Computed values

According to r2SCAN with semicore states, a Ga atom (bonded to 4 O at 1.81 to 1.86 Å) in Ga-Zn-O in the amorphous phase (Ga:Zn at. ratio 2:1) (defect-free, quenched sample 6) (remark: such values missed their lab check; a learned potential made the glass) has a ⁷¹Ga C_Q of 20.7 MHz.

At the LAK on r2SCAN geometries level, a Ga atom (bonded to 5 O at 1.87 to 1.99 Å) in Ga2O3 in the amorphous state (defect-free, quenched sample 8) (remark: such values missed their lab check; a learned potential made the glass; the sign means little, as η is near 1) shows a ⁷¹Ga C_Q of 21.7 MHz.

According to LAK on r2SCAN geometries, a Ga atom (bonded to 4 O; 3.24 Å from the defect) at an O vacancy holding two H (charge +2; as one H on metal and a hydroxyl; the missing O was bonded to 3 Ga; nearest metals Ga at 1.8 Å, Ga at 2.1 Å, Ga at 2.1 Å, Ga at 3.1 Å and Ga at 3.6 Å) in amorphous In-Ga oxide (In:Ga = 1:5) (remark: such values missed their lab check; a learned potential made the glass) has a ⁷¹Ga C_Q of -14.3 MHz.

At the r2SCAN level, a Ga atom (bonded to 4 O; 3.25 Å from the defect) at an O vacancy holding one H (charge -1; as H on metal; the missing O was bonded to 1 In and 2 Ga; nearest metals In at 1.7 Å, Ga at 1.9 Å, Ga at 1.9 Å, Ga at 3.2 Å and Ga at 3.6 Å) in amorphous In-Ga-Zn oxide (In:Ga:Zn = 1:4:1) (remark: such values missed their lab check; a learned potential made the glass; metals trap two of the electrons, and in HSE06 such forms are almost never as stable as charge +1) shows a ⁷¹Ga C_Q of 11.8 MHz and an EFG asymmetry parameter η of 0.73.

At the LAK on r2SCAN geometries level, a Ga atom (bonded to 4 O at 1.81 to 1.88 Å) in amorphous Ga-Zn oxide (Ga:Zn = 5:1) (defect-free, quenched sample 3) (remark: such values missed their lab check; a learned potential made the glass) shows a ⁷¹Ga C_Q of 23.9 MHz.

At the LAK on r2SCAN geometries level, a Ga atom (bonded to 4 O; 3.60 Å from the defect) at interstitial H (charge -1; as H on metal; nearest metals Ga at 1.8 Å, In at 2.0 Å, In at 2.1 Å, Ga at 3.0 Å and Ga at 3.6 Å) in In-Ga-O in the amorphous phase (In:Ga at. ratio 1:2) (remark: such values missed their lab check; a learned potential made the glass; usually not the lowest form at this charge) shows a ⁷¹Ga C_Q of -17.0 MHz.